DFT results

Ca3Pt4Sn4 (space group I-43m, #217) by r2SCAN -> absorption cross section per unit volume of a small sphere in water from 400 to 700 nm 19 μm²/μm³, absorption cross section per unit volume of a small sphere in water from 700 to 1350 nm 5.7 μm²/μm³
CsInS2 (space group C2/c, #15) by r2SCAN+rVV10 -> calculated minimum direct band gap 2.77 eV
La2GaSi3 (space group Imm2) by r2SCAN -> second-order elastic constant C44 51.5 GPa, second-order elastic constant C55 60.1 GPa, second-order elastic constant C66 57.8 GPa
Rh4InAs3 (space group Imm2) by r2SCAN -> second-order elastic constant C11 222 GPa, second-order elastic constant C12 138 GPa, second-order elastic constant C13 129 GPa, second-order elastic constant C22 255 GPa, second-order elastic constant C23 146 GPa, second-order elastic constant C33 238 GPa
C16H20Cl2CuN8O6 (space group P-1) by r2SCAN+rVV10 shifted to the HSE06 gap -> refractive index at 589 nm at 21° to the c axis 1.56, principal refractive index at 589 nm (32° from a) 1.85, index of refraction at 26° to the b-axis for a wavelength of 589 nm 1.93
BiMgInCl6 (space group P-31c, #163) by r2SCAN+rVV10 -> calculated dE_g^dir/d ln V 4.18 eV, K 16.6 GPa
MgZrCoPt (space group F-43m, #216) by r2SCAN -> avg. Bader vol. (Mg) 5.3 Å³, avg. Bader vol. (Zr) 13.4 Å³, avg. Bader vol. (Co) 18.1 Å³, avg. Bader vol. (Pt) 28.4 Å³
C22H28MnN6O10S2 (space group P-1, #2) by r2SCAN+rVV10 -> nearest-neighbour bond length d(H–O) 0.98 Å, nearest-neighbour bond length d(H–C) 1.08 Å, nearest-neighbour bond length d(C–O) 1.25 Å, nearest-neighbour bond length d(N–C) 1.32 Å, shortest C–C bond length 1.39 Å, nearest-neighbour bond length d(C–S) 1.76 Å
CsCdVCl6 (space group C2, #5) by r2SCAN+U+rVV10 -> mh* (4° from a) 7.3 m₀, hole eff. mass (b direction) 36 m₀, mh* (4° from c*) 45 m₀
Ca10(PO4)6Te (space group P-3, #147) by r2SCAN -> nearest-neighbour bond length d(P–O) 1.53 Å, nearest-neighbour bond length d(Ca–O) 2.33 Å, nearest-neighbour bond length d(Ca–Te) 3.10 Å
Ca2Si5N8 (space group Cc, #9) by r2SCAN -> me* at 24° from a 0.53 m₀, me*[010] 0.62 m₀, electron effective mass at 24° from c* 0.65 m₀
La3Ru2Ge4 (space group C2/m, #12) by r2SCAN -> La 5d partial density of states at the Fermi level per eV per La atom 0.55, La 4f partial density of states at the Fermi level per eV per La atom 0.082, Ru 4d partial density of states at the Fermi level per eV per Ru atom 0.77, Ge 4s partial density of states at the Fermi level per eV per Ge atom 0.032, Ge 4p partial density of states at the Fermi level per eV per Ge atom 0.27